According to PBE, gallium replacing aluminum in layered hexagonal aluminum nitride (on 1 of 16 sublattice sites) has a theoretical max. energy gap near EF of 2.993 eV and a theoretical electronic gap between occupied and empty levels of 2.993 eV. Experimentally, undoped AlN (P63mc) has a band gap of 6.23 eV (300 K).
According to r2SCAN, orthorhombic Pb2Sn2SeS3 in Fmm2, No. 42 has a volume of 27 Å³ per atom.
According to r2SCAN, monoclinic YSc5N6 in C2/m, No. 12 (remark: doubtful: it includes the strain energy of another functional's geometry) has an E_f of -2.1 eV atom⁻¹.
At the PBE level, the (100) surface plane of matlockite PbFCl (6.0 Å thick film) shows a surface energy γ of 0.3 J m-2.
According to revTPSS, La3YO6 in R-3 (remark: doubtful: it includes the strain energy of another functional's geometry) has an E_f of -3.5 eV atom⁻¹.
At the PET-OMat-S (machine-learned potential) level, nickel replacing cobalt in cubic Fe7Co in Im-3m, No. 229 (on 1 of 4 sublattice sites) shows a ΔE_sub of 0.2 eV.
According to HSE06@PBE, tetragonal MgSnP2 in I-42d, No. 122 has a theoretical electronic band gap of 1.9 eV.
According to r2SCAN, a neutral boron interstitial in trigonal WMoN2 in P3m1, No. 156 (36-atom supercell, referenced to the pure elements) (remark: doubtful: it includes the strain energy of another functional's geometry) has an energy of formation of -0.2 eV.